Q: What does DFT (LDA) give for NbAs (P6_3/mmc, hexagonal)?
A: The density of states within about 0.2 eV of the Fermi level is 0.489 states/eV per atom and the mean Fermi velocity is 2.621 10⁵ m/s.